Simulation summary

rev-vdW-DF2 predicts that Mo(N(CH3)2)4 adsorbed on Mo(110) precovered with 9.1 CO per nm² (surface cell area 1.75 nm²) has a longest Mo-N bond length in the adsorbate of 1.99 Å, a longest C-N bond length in the adsorbate of 1.47 Å and an intramolecular C–H bond length of the adsorbed species of 1.15 Å.